Calculated properties

Ca₄InZn₃ [I4/mmm], (1 0 0) face, film thickness 13.0 Å by PBEsol → surface energy 0.8 J/m²
Ac₂S₂Te [P3̄m1], (112̄0) face, film thickness 9.7 Å by r2SCAN → surface energy 0.7 J/m²
Pt3Ni [R-3m], (11-20) surface, 8.2 Å film by HSE06 (remark: doubtful: it includes the strain energy of another functional's geometry) → surface energy 2.1 J/m²
PbSnSSe [P21/m], (010) surface, 4.2 Å film by PBEsol → surface energy 0.2 J/m²
GaHfPdRu [I4̄m2], (1 0 0) face, film thickness 10.5 Å by r2SCAN → surface energy 2.1 J/m²
Ag₅BiTe₆ [C2/m], (0 1 0) face, film thickness 18.6 Å by r2SCAN → surface energy 0.4 J/m²
Nb2VSe4 [C2/m], (010) surface, 5.2 Å film by PBEsol (remark: not the ground state) → surface energy 0.9 J/m²
SrCd2Ge2 [I4/mmm], (100) surface, 4.5 Å film by rev-vdW-DF2 (remark: doubtful: it includes the strain energy of another functional's geometry) → surface energy 0.8 J/m²